Calculated properties

unimolecular rate theory on CCSD(T)//PBE0-D3(BJ) gives gaseous Al(C2H5)2(EtCp) (10 Pa in 100 Pa of N2) (remark: the same calculation in ωB97M-V missed its lab check on main-group rates) a base-10 logarithm of the total one-step unimolecular dissociation rate in s⁻¹ at 100 °C of -10.3, a base-10 logarithm of the total one-step unimolecular dissociation rate in s⁻¹ at 200 °C of -5.3, a base-10 logarithm of the total one-step unimolecular dissociation rate in s⁻¹ at 300 °C of -2.1, a base-10 logarithm of the total one-step unimolecular dissociation rate in s⁻¹ at 400 °C of 0.2 and a temperature needed for one-step unimolecular decomposition at a total rate of 0.01 s⁻¹ of 305 °C. RPBE on rescaled r2SCAN geometries gives a free-standing 1.2 nm diameter [100] nanowire of PtAl in P213 (38 atoms per repeat, as Al19Pt19) a Fermi-level DOS per atom of 0.384 states/(eV atom). r2SCAN+rVV10 gives the reaction H(g) → H(surface) on H adsorbed on clean Ni(111), coverage 28.9 nm⁻² (0.62 nm² cell) (remark: this method missed its lab check) a ΔE_r averaged over coverage from 0 to this value of -2.69 eV. rev-vdW-DF2 predicts that the reaction Al(iPr-amd)Cl* → AlCl* + iPr-amd* on Al/Co-terminated CoAl(110) (iPr-amd: N,N'-diisopropylacetamidinate) (remark: this method puts whole depositions too far uphill; the program warned about an electronic state) has a reaction energy relative to isolated adsorbed species, without coadsorbate interactions of 0.24 eV. r²SCAN gives an O atom (bonded to 1 Ga and 3 Zn; 2.51 Å from the defect) at interstitial H (charge +1; as a hydroxyl; nearest metals Zn at 2.3 Å, Zn at 2.4 Å, Zn at 2.5 Å, Zn at 2.7 Å and Zn at 2.7 Å) in amorphous Ga-Zn oxide (Ga:Zn = 1:5) (remark: not checked against measurements; a learned potential made the glass; includes a lasting rearrangement of the glass; without the cell's charged background, about 0.2 eV higher per unit of positive charge; with the core hole its sign may differ) an O 1s binding energy shift in the initial-state approximation, relative to the O mean in the pristine film of 0.15 eV and a defect-induced initial-state shift in the O 1s binding energy of the same atom of -0.01 eV. scalar-relativistic Hartree-Fock gives a single gas-phase pair of neutral K and Ta atoms (lowest electronic state found, relative to the separate atoms) (remark: not checked against measurements; lacks spin-orbit coupling, which matters here) an interaction potential at an internuclear distance of 1 Å of 151.7 eV, an interaction potential at an internuclear distance of 1.1 Å of 101.2 eV, an interaction potential at an internuclear distance of 1.2 Å of 68.58 eV, an interaction potential at an internuclear distance of 1.3 Å of 47.38 eV, an interaction potential at an internuclear distance of 1.4 Å of 33.11 eV and an interaction potential at an internuclear distance of 1.5 Å of 23.28 eV. B3LYP-D4/C-PCM with no outer waters predicts that [AlCl2(H2O)4]+ in water (octahedral, singlet) (remark: a structure keeps a stray imaginary mode) has a r(Al–Cl) of 2.256 Å, a shortest Al–O_w bond distance of 1.953 Å and a maximum Al–O(water) bond length of 1.958 Å. HSE06 on r2SCAN geometries predicts that an In atom (neighbours O at 2.08, 2.16, 2.18, 2.21, 2.28 and 2.31 Å; nearest metal Zn at 3.04 Å; 4.99 Å from the defect) at an O vacancy (charge +1; the missing O was bonded to 4 Zn; nearest metals Zn at 1.9 Å, Zn at 1.9 Å, Zn at 2.0 Å, Zn at 2.4 Å and Zn at 3.4 Å) in amorphous In-Zn oxide (In:Zn = 1:2) (remark: a learned potential made the glass; it may ionize in a larger cell; this form is never the stable one in HSE06) has a l = 0 component of the spin population in the atom's PAW augmentation sphere of 0.003 electrons, an α minus β p-electron population in the atom's PAW sphere of 0.001 electrons and a local d spin magnetization in the PAW sphere of 0.001 electrons. HSE06 predicts that hexagonal cupric selenide (r2SCAN structure) has a mean Fermi velocity v_F of 6.39 ×10⁵ m/s. r2SCAN on HSE06 geometries predicts that a vacancy of Zn in InGaZnO4 in P2/m (Ga and Zn ordered in rows, charge -1, spin 1/2, about Cs symmetry, nucleus: O with 2 Ga at 1.84 Å and 1 Zn at 2.16 Å, 3.06 Å from the atom with the most spin) (remark: this charge is never the stable one; in a test radical the isotropic part was over 25% off the all-electron value) has a ¹⁷O Fermi contact term of -9.83 MHz and an electron–nuclear dipolar coupling constant T for ¹⁷O (A∥ = A_iso + 2T) of -12.1 MHz. harmonic transition-state theory on RPBE//rev-vdW-DF2 gives the dissociation of adsorbed CH3CH(CH3)CHC(CH3)CH3 into adsorbed CH3C(CH3)CHC(CH3)CH3 and H on Ru(0001) a base-10 logarithm of the per-site reverse rate constant in s⁻¹ at 300 °C and unit coverages of 7.3 and a log10 of the reaction probability per incident gas molecule at 300 °C of -13.1. PBE0-D3(BJ)/SMD//B3LYP-D4 with no outer waters predicts that the aqueous equilibrium [Cu(H2O)4]⁺ + C2H2N3⁻ ⇌ [Cu(C2H3N3)(OH)] + 3 H2O (ligand, in any protonation state: 1,2,4-triazole) (remark: the same calculation in ωB97M-V/SMD missed its lab check; the method's mean absolute error on like measurements is 8.8 log units) has a log K for binding at 25 °C of 14.7.